First-principles data

1. Rh7Co2 (space group P-31m), neutral Rh vacancy (next to 2 Co and 10 Rh), 27-atom cell, Rh-rich: r²SCAN (remark: not the ground state) formation energy E$_{f}$ 1.90 eV
2. HfS$_{2}$Te$_{2}$Zr (space group P2/m), freestanding sheet, 2-layer stack: optB88-vdW electron work function 5.18 eV